tetragonal P42/nmc ZrO2 with Lu substituting 6.25% of the cation sites and charge-compensating vacancies on 1.56% of the O sites, coherent with the (111) plane of the polar phase at -2% biaxial strain, in its own most stable orientation, one SQS supercell (Zr30Lu2O63)
functional: r2SCAN
remark: the same calculation in r2SCAN+rVV10 missed its lab check; the tetragonal cell is distorted, and is tetragonal only on average
tr(ε^S)/3 (static, relative): 41.4
out-of-plane static dielectric constant (constant strain, fourfold axis ~55° from the surface normal): 51.8
ε_min^S (static, smallest principal value): 19.8
intermediate principal static dielectric constant at constant strain: 38.0
highest principal static k value at fixed strain: 66.5

t-phase HfO2 (space group P42/nmc) with 6.25 cation% Sn, coherent with the (111) plane of the polar phase at 0% biaxial strain, in its own most stable orientation, one SQS supercell (Hf30Sn2O64)
functional: LDA
remark: the same calculation in r2SCAN+rVV10 missed its lab check
tr(ε^S)/3 (static, relative): 59.3
out-of-plane static dielectric constant (constant strain, fourfold axis ~55° from the surface normal): 65.0
ε_min^S (static, smallest principal value): 18.4
intermediate principal static dielectric constant at constant strain: 70.9
highest principal static k value at fixed strain: 88.6

a (100) superlattice of rutile TiO2 and SiO2, 1 and 3 cation planes in turn, stress-free, space group P2/m, the ideal rutile cell's axes, single domain at 0 K and fixed strain
functional: r²SCAN+rVV10 with PBEsol's Born charges and ε∞
remark: this method missed its lab check; undoped rutile TiO2 comes out much too soft
mean zero-frequency dielectric permittivity ε(0): 32.8
static dielectric constant perpendicular to the layers: 15.8
total (electronic + ionic) dielectric constant along a: 15.8
b-axis static k value: 17.2
zero-frequency relative permittivity for E ∥ c: 65.6

polar orthorhombic (Pca21) HfO2 with Ti on 6.25% of the cation sites, stress-free, one quasi-random Hf30Ti2O64 cell
functional: HSE06
tr(ε^S)/3 (static, relative): 23.2
static dielectric constant for E ∥ a (long axis), clamped cell: 20.1
ε22^S (static): 25.0
static dielectric constant parallel to the polarization axis c at constant strain: 24.6

vacancy-compensated Mg-doped Pca2₁ ZrO2, Mg on 3.12% of cation sites and vacancies on 1.56% of O sites, (001) film, +3% biaxial strain, one Zr31MgO63 SQS
functional: r2SCAN
remark: not checked against measurements
tr(ε^S)/3 (static, relative): 30.8
ε⊥ (static, normal to the film plane, fixed strain): 34.0
average high-frequency dielectric constant ε∞: 4.90
static dielectric constant for E ∥ a (long axis), clamped cell: 21.7
ε22^S (static): 36.6
static dielectric constant parallel to the polarization axis c at constant strain: 34.0

tetragonal (P42/nmc) ZrO2 with Y on 12.5% of the cation sites and Ta on 12.5% of the cation sites, stress-free, one quasi-random Zr24Y4Ta4O64 cell
functional: LDA
remark: the same calculation in r2SCAN+rVV10 missed its lab check
tr(ε^S)/3 (static, relative): 34.3
ε_min^S (static, smallest principal value): 25.7
intermediate principal static dielectric constant at constant strain: 37.9
highest principal static k value at fixed strain: 39.4

Hf0.5Zr0.5O2, tetragonal, S.G. P42/nmc, cation sites 6.25% In and 6.25% Ta, cell and ions relaxed to zero stress, single Hf14Zr14In2Ta2O64 SQS cell
functional: PBEsol
remark: the same calculation in r2SCAN+rVV10 missed its lab check
tr(ε^S)/3 (static, relative): 70.4
ε_min^S (static, smallest principal value): 19.1
intermediate principal static dielectric constant at constant strain: 89.7
highest principal static k value at fixed strain: 102.5

Al-doped m-ZrO2 (P21/c), 6.25 cat% Al, with 1.56% compensating O vacancies, coherent with the (001) plane of the polar phase at -2% biaxial strain, in its own most stable orientation, one SQS supercell (Zr30Al2O63)
functional: r²SCAN+rVV10
remark: not checked against measurements
tr(ε^S)/3 (static, relative): 19.4
static permittivity normal to the film at fixed strain, with its long axis along the film's normal and its twofold axis in the film's plane: 16.6
average high-frequency dielectric constant ε∞: 4.80
ε_min^S (static, smallest principal value): 15.9
intermediate principal static dielectric constant at constant strain: 20.4
highest principal static k value at fixed strain: 21.8

monoclinic (P21/c) ZrO2 with Y on 6.25% of the cation sites, Si on 3.12% of the cation sites and compensating vacancies on 1.56% of the O sites, stress-free, one quasi-random Zr29Y2SiO63 cell
functional: r2SCAN
tr(ε^S)/3 (static, relative): 19.6
ε_min^S (static, smallest principal value): 16.9
intermediate principal static dielectric constant at constant strain: 19.7
highest principal static k value at fixed strain: 22.2

perovskite SrTiO3 with 3 Ba for Sr in 4 formula units, lowest arrangement found, (001) film at +1% biaxial strain, space group Pmm2, pseudocubic axes a ≤ b, single domain at 0 K and fixed strain
functional: r²SCAN+rVV10 with PBEsol's Born charges and ε∞
remark: this method missed its lab check; for one orientation of the dopants; the cell is polar, so this may be a frozen ferroelectric's response; omits the quantum motion that keeps real SrTiO3 non-polar
mean zero-frequency dielectric permittivity ε(0): 171
static relative permittivity along the film normal: 431
total (electronic + ionic) dielectric constant along a: 41.7
b-axis static k value: 41.7
zero-frequency relative permittivity for E ∥ c: 431

tetragonal ZrO2 (P42/nmc), +1% biaxial strain relative to the polar phase's (001) plane, lowest-energy orientation for this phase
functional: LDA
remark: the same calculation in r2SCAN+rVV10 missed its lab check
tr(ε^S)/3 (static, relative): 53.8
static relative permittivity perpendicular to the film plane, strain held fixed, 4-fold axis lying in the plane: 67.9
ε_min^S (static, smallest principal value): 19.0
intermediate principal static dielectric constant at constant strain: 67.9
highest principal static k value at fixed strain: 74.5

monoclinic (P21/c) HfO2 with Al on 12.5% of the cation sites and compensating vacancies on 3.12% of the O sites, with the dopants filling adjacent cation planes in turn, normal to the polar phase's a axis, stress-free, Hf28Al4O62 cell
functional: LDA
tr(ε^S)/3 (static, relative): 17.2
ε_min^S (static, smallest principal value): 14.2
intermediate principal static dielectric constant at constant strain: 18.2
highest principal static k value at fixed strain: 19.1